We ran r2SCAN+rVV10 on a cubic CdSe(110)/tetragonal AgAlTe2(110) junction, lattice match 3 and found that its separation work is 0.29 J/m^2, its distance between the closest film and substrate atoms is 2.46 Å and its interface dipole energy is -0.02 eV. We ran r2SCAN+rVV10 on a tetragonal PdHg(111)/tetragonal SnO(001) junction (remark: this method failed a lab check: work of separation) and found that its separation work is 1.29 J/m^2. When the C-terminated Ti3AlC(001)–Ta(110) interface is calculated with r2SCAN+rVV10, the ideal work of separation (W_sep) is 4.28 J/m^2, the metal–substrate work of adhesion Wa (not exceeding 2σ_metal) is 4.28 J/m^2, the contact angle is 60 deg and the interfacial spacing d is 1.71 Å. When a cubic Na2O(110)/tetragonal Cu2ZnSnSe4(100) junction is calculated with r2SCAN+rVV10, the separation work is 0.72 J/m^2, the shortest nearest-neighbor distance across the interface is 1.86 Å and the interface dipole potential is -1.63 eV. We ran r2SCAN+rVV10 on a trigonal Ag2F(10-10)/tetragonal ZrO2(001) junction (remark: this method failed a lab check: work of separation) and found that its separation work is 1.53 J/m^2. When the Ti-terminated Ti5Si3(10−11)–Ag(111) interface is calculated with r2SCAN+rVV10, the ideal work of separation (W_sep) is 2.34 J/m^2, the metal–substrate work of adhesion Wa (not exceeding 2σ_metal) is 2.34 J/m^2, the contact angle is 27 deg and the interfacial spacing d is 1.86 Å. When I41/a BaWO4(001) on Pnma Sb2S3(100) is calculated with r2SCAN+rVV10, the separation work is 0.28 J/m^2, the shortest nearest-neighbor distance across the interface is 2.75 Å and the interface dipole potential is -0.10 eV. When I-42m Ag2ZnSnS4(001) on I41/amd TiO2(112) is calculated with r2SCAN+rVV10, the separation work is 0.42 J/m^2, the shortest nearest-neighbor distance across the interface is 2.34 Å and the interface dipole potential is -0.29 eV. When a monoclinic AlGa3N4(010) [wurtzite (11-20)]/cubic LaAlO3(100) junction is calculated with r2SCAN+rVV10, the separation work is 2.74 J/m^2, the shortest nearest-neighbor distance across the interface is 1.86 Å and the interface dipole potential is 1.14 eV. When a monoclinic Ni3Sn4(001)/tetragonal Cu2CdGeSe4(001) junction is calculated with r2SCAN+rVV10 (remark: this method failed a lab check: work of separation), the separation work is 0.87 J/m^2. We ran r2SCAN+rVV10 on a tetragonal Ti5Si4(101)/rhombohedral AlF3(01-12) junction (remark: this method failed a lab check: work of separation) and found that its separation work is 1.14 J/m^2. We ran r2SCAN+rVV10 on a monoclinic NbSb2(10-1)/tetragonal SrCu2O2(100) junction (remark: this method failed a lab check: work of separation) and found that its separation work is 0.83 J/m^2. We ran r2SCAN+rVV10 on the LaOBr(001)–Be(0001) interface (remark: this method failed a lab check: a work of adhesion's change between two substrates) and found that its ideal work of separation (W_sep) is 0.22 J/m^2, its metal–substrate work of adhesion Wa (not exceeding 2σ_metal) is 0.22 J/m^2 and its contact angle is 153 deg. When Tl(0001) on ScB2(10−11) (aluminium diboride structure) is calculated with r2SCAN+rVV10, the ideal work of separation (W_sep) is 1.34 J/m^2, the metal–substrate work of adhesion Wa (not exceeding 2σ_metal) is 0.94 J/m^2, the contact angle is 0 deg and the interfacial spacing d is 2.46 Å. We ran r2SCAN+rVV10 on an orthorhombic SrBi2Ta2O9(100)/tetragonal InGaP2(001) [zincblende (100)] junction and found that its separation work is 1.27 J/m^2, its shortest nearest-neighbor distance across the interface is 1.93 Å and its interface dipole potential is 0.63 eV. We ran r2SCAN+rVV10 on a cubic GaP(110)/monoclinic HfSe3(001) junction and found that its separation work is 0.34 J/m^2, its shortest nearest-neighbor distance across the interface is 3.20 Å and its interface dipole potential is 0.61 eV.